DFT results

- β-Si3N4(0001) with NH2 and NH coverages of 6.0 and 6.0 nm⁻², band of the rock of CH3 bonded to N (the 3rd highest in wavenumber of 3 such; 4 modes per cell) at the reacting site before the step N-Hf(NH2)(NMe2)2* + NH3 → N-Hf(NH2)2(NMe2)* + HNMe2 (earlier: Hf(NMe2)4 binds at N-H and loses NMe2 as HNMe2, then NH3 replaces the grafted group's NMe2 with NH2, releasing HNMe2), computational cell 1.5 nm² in area: rev-vdW-DF2 (remark: such values missed their lab check in r2SCAN+rVV10) harmonic band position averaged over modes with intensities as weights 1046 cm-1
- AlN(10-10), with one OH on each top Al and one H on each top N, band of the N-H stretch of hydrogen-bonded NH bonded to three Al (one mode per cell) at the reacting site after the step O-H* + HfCl4 → O-HfCl3* + HCl, 0.9 nm² cell: r2SCAN+rVV10 (remark: the product may have lower forms) harmonic vibrational wavenumber ν̃ 3279 cm-1, ν̃_harm with H replaced by ²H 2394 cm-1